| formula | space group | case | theory | remark | result | experiment |
|---|---|---|---|---|---|---|
| Ga₂Al₃As₄Sb | R3m, no. 160 | (11-20) face, film 8.2 angstroms in thickness | optB88-vdW | - | VBM depth below vacuum 5.20 eV | - |
| InGaAlP₃ (indium gallium aluminum phosphide) | Imm2, no. 44 | Sb substitutional on P (next to 2 Al and 2 In), 1 out of 15 | GGA-PBEsol | - | cell length a 3.967 Å; lattice constant b 3.983 Å; unit cell dimension c 16.95 Å; ⟨d⟩ from the doped site to its 4 NNs 2.656 Å; relative change in mean atomic volume 2.227 % | - |
| ScInN₂ (scandium indium nitride) | P3m1, no. 156 | (0001) biaxial strain, ε_∥ = +3.6% | GGA-PBE | doubtful | unit cell dimension c 5.215 Å | - |
| L12 PtAu₃ | Pm-3m, no. 221 | (1 1 1) face, film 4.7 angstroms in thickness | r2SCAN meta-GGA | doubtful: it includes the strain energy of another functional's geometry | specific surface energy 1.07 J/m2 | - |
| SnSSe | P3m1 | Cl substituting for Se, under -1.2% of biaxial strain in the (0001) plane, 1 in 9 | DFT-LDA | doubtful: it includes the strain energy of another functional's geometry | ΔE_sub -1.05 eV | - |
| rhombohedral barium titanate | - | neutral Ti self-interstitial, 35-atom supercell | GGA-PBE | doubtful: the moment doesn't fit the electron count, so bands are partly filled on this k-mesh | cell spin magnetic moment 1.705 μ_B; largest local magnetic moment (spin contribution) 0.610 μ_B | - |
| Ti₂CO | R-3m, no. 166 | neutral C self-interstitial, relative to the pure elements, supercell of 28 atoms | GGA-PBEsol | - | ΔE_f 4.57 eV | - |
| TlAlSSe | R3m, no. 160 | - | r2SCAN meta-GGA | doubtful: the gap is so narrow that the bands may be crossed or inverted | theoretical smallest valence-to-conduction band gap at the same k-point 1.583 eV | - |
| AlCu intermetallic | P4/mmm, no. 123 | (1 1 0) face, film 11.8 angstroms in thickness | GGA-PBE | - | N(E) within ~0.2 eV of E_F 0.340 states/eV per atom | - |
| rock-salt barium sulfide | - | (1 1 0) face, film 9.1 angstroms in thickness | GGA-PBEsol | - | VBM depth below vacuum 3.92 eV | BaS (cubic, Fm-3m): ionisation energy = 4.9 eV (298 K, photoelectric threshold) |
| FePS3 | - | sheet | HSEsol | - | theoretical largest gap near E_F 2.411 eV; theoretical energy gap between occupied and unoccupied states 2.411 eV | - |
| TaW₅Mo₂ intermetallic | Pm, no. 6 | Fe substitutional on W (next to 2 Mo and 6 W), 1 out of 20 | r2SCAN meta-GGA | - | N(E) within ~0.4 eV of E_F 0.442 states/eV per atom; near-E_F spin polarization 6.06 %; largest local magnetic moment (spin contribution) 2.724 μ_B | - |
| Na₂Pt₄Se₃S₃ | Cm, no. 8 | - | MACE-MPA-0 (machine-learned potential) | - | heat of formation -0.59 eV per atom | - |
| LaZnPO | Pmmn, no. 59 | neutral P vacancy, (100) biaxial strain ε = +0.5% (indexed on the ordered crystal's axes), 32 atoms per cell, elemental reference states | SevenNet-0 (machine-learned potential) | - | ΔE_f 2.00 eV | - |
| Ge₂N₂O | Cmc2₁, no. 36 | (0 1 0) face, film 11.7 angstroms in thickness | DFT-LDA | - | VBM depth below vacuum 6.94 eV | - |
| Cd₃ZnTe₄ (cadmium zinc telluride) | P-43m, no. 215 | As substitutional on Te, 1 out of 16 | PET-OMAD-S+D3(BJ) (machine-learned potential) | - | ΔE_sub 1.02 eV | - |
| Be₃ZnSTeSe₂ | Cm, no. 8 | (0 1 0) face, film 7.6 angstroms in thickness | GGA-PBEsol | doubtful: it includes the strain energy of another functional's geometry | specific surface energy 0.60 J/m2 | - |
| rock-salt RbBr | Fm-3m | neutral Rb vacancy, 32-atom cell | r2SCAN meta-GGA | doubtful | cell spin magnetic moment 0.998 μ_B | - |
| AlAg₃ intermetallic | Pm-3m, no. 221 | - | GGA-PBE | - | density 8.500 g/cm^3; average distance from each atom to its closest neighbor 2.893 Å; cell length a 4.091 Å; mean nearest-neighbour (NN) distance of silver for a coordination number of 12 2.893 Å; mean nearest-neighbour (NN) distance of aluminum for a coordination number of 12 2.893 Å | AlAg3 (Mn type (cP20), P4332): density = 8.7 g/cm³ |
| Na₆AuCuO₄ (sodium gold copper oxide) | Cmmm, no. 65 | - | HSE06+D4 | - | theoretical largest gap near E_F 2.967 eV; theoretical energy gap between occupied and unoccupied states 2.967 eV | - |
| orthorhombic GeS | Pnma | sheet, 3 layers | rev-vdW-DF2 | - | cleavage energy 0.54 J/m2 | - |
| HfSn₂S₆ (hafnium tin sulfide) | - | sheet | GGA-PBEsol | - | EA 5.84 eV | - |
| diamond cubic tin | - | (1 1 1) face, 15.1-Å-thick slab passivated with hydrogen | revPBE+D3(BJ) | - | VBM depth below vacuum 4.47 eV | - |
| Pd (palladium) | - | (111) film, roughly 9 Å in thickness, outermost Pd sites occupied by Ag | GGA-PBEsol | - | average distance from each atom to its closest neighbor 2.738 Å; height difference Δz between the highest and lowest atoms 6.920 Å; distance from a substituent to the closest unsubstituted atom of the slab 2.803 Å | - |